First-principles data

At the DFT (r2SCAN) level, the (10-10) facet of hexagonal ZrFeSb [P63mc] (11.2 Å thick layer) shows a surface energy per unit area of 1.35 J/m^2.
According to DFT (PBEsol), the (1 1 0) facet of tetragonal Zr2Ti2CrN5 [I4/mmm] (4.4 Å thick layer) (remark: doubtful: the cell isn't fully relaxed) has an E_vac − EF of 2.59 eV.
According to PBEsol+DMFT, the Hf_Co defect in α-Co [P63/mmc] (site fraction 1/36) has a maximum long-time d-shell magnetic moment in the paramagnetic phase of 0.763 μB and a largest instantaneous d-shell moment m_inst of 1.625 μB.
According to r²SCAN+rVV10, the (1 1 0) facet of monoclinic BaSrCrO4 [P21/m] (8.0 Å thick layer) has a largest local spin magnetic moment μ_spin of 1.589 μB.
According to PET-MAD-S 1.6 (machine-learned potential), hexagonal Y3Rh2AuIn3 [P-62m] has a Voigt–Reuss–Hill shear modulus of 32.56 GPa, an E_Hill of 87.48 GPa, an elastic stiffness c11 of 135.8 GPa, an elastic stiffness c12 of 70.84 GPa, an elastic stiffness c13 of 82.89 GPa and an elastic stiffness c33 of 100.2 GPa.
According to mBEEF, rhombohedral Zn2TaNb3N8 [R-3m] has a hole conductivity effective mass (directional harmonic mean) of 0.265 mₑ.
At the DFT (r2SCAN) level, Ag4Zn5 [I4/mmm] shows a density of states N(E) averaged over approximately EF ± 0.2 eV of 0.234 states/eV per atom.
According to DFT (PBEsol), tetragonal Ba2Bi [I4/mmm] has a density of states N(E) averaged over approximately EF ± 0.4 eV of 0.709 states/eV per atom.
According to hybrid DFT (HSE06), orthorhombic Hf6Zr2CN7 [Pmmm] has a density of states N(E) averaged over approximately EF ± 0.4 eV of 0.234 states/eV per atom.
At the TM level, the Cd_Pd defect (9-fold site) in orthorhombic Pd3Te2 [Cmcm] (5.56% Cd substitution) shows a density of states N(E) averaged over approximately EF ± 0.4 eV of 0.527 states/eV per atom.
At the PET-OMAD-S (machine-learned potential) level, monoclinic Pt7Ag4 [C2/m] shows a K0 of 194 GPa.
According to PBEsol+DMFT, Hf substituting for Ta in TaMnPd6 [P4/mmm] (1 in 4) has a maximum long-time d-shell magnetic moment in the paramagnetic phase of 4.129 μB and a largest instantaneous d-shell moment m_inst of 4.202 μB.